First-principles data

- SiIN(CH₃)₂ on the Si-terminated (110) surface of Mo₅Si₃: rev-vdW-DF2 shortest Si-Mo distance (adsorbate Si, surface Mo) 2.50 Å, d(C–N) in the adsorbate 1.46 Å, d(N–Si) in the adsorbate 1.76 Å, d(Si–I) in the adsorbate 2.55 Å